DFT results

| compound | symmetry | case | method | remark | result |
|---|---|---|---|---|---|
| monoclinic AlNbO4 | - | - | r2SCAN meta-GGA | - | formation energy -3.2 eV per atom |
| In6O | R-3m | oxygen-site fluorine, 1 of 4 replaced | r2SCAN meta-GGA | doubtful | density of states within about 0.4 eV of the Fermi energy 0.382 states/eV per atom |
| Ce3CoAlS7 | P6_3 | neutral fluorine at an interstitial site, 24-atom host supercell | HSE06 hybrid DFT | - | density of states within about 0.4 eV of the Fermi energy 0.135 states/eV per atom; spin polarization ratio near the Fermi energy 94.46 %; total spin moment ms of the cell 7 μ_B; largest atomic spin magnetic moment 1.197 μ_B |
| IrCo14Ni | P4/mmm | neutral iridium-on-cobalt antisite defect (site 2 of 5), 32-atom host supercell | DFT (PBEsol) | - | density of states within about 0.4 eV of the Fermi energy 1.307 states/eV per atom; spin polarization ratio near the Fermi energy -36.00 %; total spin moment ms of the cell 44.56 μ_B; largest atomic spin magnetic moment 1.719 μ_B |
| SrZn3Sb3 | R-3 | neutral strontium-site vacancy, 28-atom host supercell | r2SCAN meta-GGA | - | density of states within about 0.4 eV of the Fermi energy 0.452 states/eV per atom |
| La2Ir3AgSb4 | C222 | Sn substituting for Sb (site 3 of 3), 1 in 12 | r2SCAN meta-GGA | - | substitution energy E_sub 0.3 eV |
| Pd2AuSnSb | P3m1 | - | r²SCAN+rVV10+SOC | - | density of states within about 0.4 eV of the Fermi energy 0.379 states/eV per atom |
| OsRuFe2P4 | Pm | - | DFT (PBEsol) | - | bulk elastic modulus 239 GPa |
| InAl4P4As | R3m | (11-20) surface, 4.0 Å film | HISS | - | EA 3.5 eV |
| HfZrCo2Ni2In2 | P-4m2 | - | HSE06 hybrid DFT | - | computed energy band gap 0.0 eV |
| CaLaAuSn | F-43m | neutral gold-on-calcium antisite defect, 32-atom cell, μi = μi(pure element) | DFT (PBEsol) | - | defect formation energy 1.2 eV |
| (110)-oriented ScInZnSe3 surface | Cmcm | 11.2-Å-thick slab | DFT (PBEsol) | - | surface formation energy 0.5 J m-2 |
| (001)-oriented SrMg3Cu surface | P2_1/m | 13.7-Å-thick slab | HISS | - | work function 3.6 eV |
| SnSi4C5 | Cm | Al substituting for Si (site 1 of 4), 1 in 12 | r2SCAN meta-GGA | - | unit-cell edge length a 10.58 Å; lattice parameter b 3.159 Å; cell parameter along the c axis 7.834 Å; average nearest-neighbor distance at the 4-coordinate dopant site 2.000 Å; relative variation of the volume per atom 1.004 % |
| Bi2Sb2STe5 | - | neutral antimony-on-tellurium antisite defect (site 1 of 5) in a sheet, 20-atom cell, μi = μi(pure element) | r²SCAN+D3(BJ) | doubtful: it includes the strain energy of another functional's geometry | defect formation energy 1.2 eV |
| Hf4FePt | P4/mcc | - | BLYP | - | density of states within about 0.4 eV of the Fermi energy 1.054 states/eV per atom |
| CdHg2S3 | Cc | - | r2SCAN meta-GGA | - | volumetric mass density 6.510 g cm⁻³; mean nearest-neighbor separation 2.555 Å; unit-cell edge length a 7.248 Å; lattice parameter b 12.55 Å; cell parameter along the c axis 7.255 Å; β (conventional cell) 109.5 degrees |
| RbKZrCl6 | I-4 | - | DFT (PBEsol) | doubtful | hole conductivity effective mass (directional harmonic mean) 2.297 m0 |
| AuAgCu2 | Pmmm | (110) surface, 4.4 Å film | r²SCAN+SOC | - | work function 4.9 eV |
| TaRu5 | C2/c | neutral Ta vacancy, 36-atom cell | r2SCAN meta-GGA | - | average outward relaxation of the first-neighbor shell around the defect -0.066 Å; largest atomic shift in the host crystal 0.097 Å |
| (110)-oriented W2IrPt surface | P4/mmm | 3.9-Å-thick slab | HSE06 hybrid DFT | - | work function 4.7 eV |
| Y8SbAs3Te4 | R-3m | neutral arsenic-site vacancy, 32-atom cell, μi = μi(pure element) | PET-OMAD-S (machine-learned potential) | - | defect formation energy 4.2 eV |
| Ti2VMoC4 | R3m | (11-20) surface, 7.5 Å film | HSE06 hybrid DFT | - | computed energy band gap 0.0 eV |
| Ni6CuIn5 | P-6m2 | indium-site cadmium (site 2 of 4), 1 of 15 replaced | r2SCAN meta-GGA | - | density of states within about 0.4 eV of the Fermi energy 0.555 states/eV per atom |
| Ru3CoNi2Al6 | I4/mmm | neutral ruthenium-on-aluminum antisite defect (8-fold site), 24-atom host supercell | r2SCAN meta-GGA | - | density of states within about 0.4 eV of the Fermi energy 0.362 states/eV per atom; spin polarization ratio near the Fermi energy 0.75 %; total spin moment ms of the cell 3.577 μ_B; largest atomic spin magnetic moment 1.625 μ_B |
| Cu3AsS4 | I-42m | sulfur-site nitrogen, 1 of 16 replaced | DFT-LDA | - | density of states within about 0.4 eV of the Fermi energy 0.358 states/eV per atom |
| Sc3P | Pnma | (010) surface, 4.1 Å film | r2SCAN meta-GGA | - | surface formation energy 1.6 J m-2 |
| A15 Ta3Sn | - | tin-site gold, 1 of 8 replaced | r2SCAN meta-GGA | - | substitution energy E_sub 0.4 eV |
| monazite-type BiPO4 | P21/c | As substituting for P, 1 in 4 | HSE06 hybrid DFT | - | substitution energy E_sub 4.0 eV |
| YSc2Pt9 | P4/mmm | Mn substituting for Sc, 1 in 4 | BEEF-vdW | doubtful: it includes the strain energy of another functional's geometry | substitution energy E_sub 2.8 eV |
| (11-20)-oriented Ta2NbCN2 surface | P3m1 | 5.9-Å-thick slab | r²SCAN+SOC | - | density of states within about 0.2 eV of the Fermi energy 0.525 states/eV per atom |
| NaTi5Se8 | C2/m | neutral titanium-site vacancy (site 3 of 3), 28-atom host supercell | DFT-LDA | - | density of states within about 0.4 eV of the Fermi energy 0.617 states/eV per atom |